{"formula": "Hf3 Se2", "sg": "I4/mmm", "xc": "HSE12s", "calculated E_g [eV]": 0.00}
{"formula": "Ag1 As1 Sc2 Se2", "sg": "I-4m2", "case": "+2% uniaxial strain along [100]", "xc": "HSE", "calculated minimum direct band gap [eV]": 2.375, "elastic strain energy [meV/atom]": 1.482, "uniaxial stress σ (positive in tension) [GPa]": 0.595}
{"formula": "PtAgCu2", "sg": "I4/mmm", "xc": "PET-MAD-S 1.6 (machine-learned potential)", "isotropic shear modulus μ (Hill approximation) [GPa]": 46.38, "VRH Young's modulus [GPa]": 126.4, "elastic stiffness constant C11 [GPa]": 221.3, "elastic stiffness constant C12 [GPa]": 101.8, "elastic stiffness constant C13 [GPa]": 143.7, "elastic stiffness constant C33 [GPa]": 163.5}
{"formula": "Au1 Se3 Sr1 Y1", "sg": "Cmcm", "xc": "HSE", "highest phonon frequency at q = 0 for the cell used in the calculation [cm^-1]": 192.0}